tetragonal CaRh2TlGe [I4mm, no. 107], at 5 GPa by SevenNet-0 (machine-learned potential) => V/N 19.6 Å3/atom
weberite-type La3TaO7, uniaxial [100] strain of +0.5% by HSE06 => calculated E_gap 5.03 eV [experimental value: unstrained La3TaO7 (orthorhombic weberite, Cmcm): band gap 4.6 eV]